Computed values

Crystal	Symmetry	Method	Minimum pair distance r_min around Zn sites [angstrom]
ZnGeN2	P21/c	DFT (PBEsol)	1.976
MgZnO2	Cm	DFT-LDA	1.929
monoclinic ZnSiO3	C2/m	DFT (PBE)	1.922
monoclinic AlZn	Cm	DFT (PBE)	2.794